Simulation summary

With HSE06, we obtain for AgYS2(110) in C2/m, #12 (11.5 Å thick layer) an ionization energy of 6.02 eV.

With SevenNet-0 (machine-learned potential), we obtain for Ni7Co4Fe(001) in P-1, #2 (12.0 Å thick layer) a surface energy of 1.67 J/m².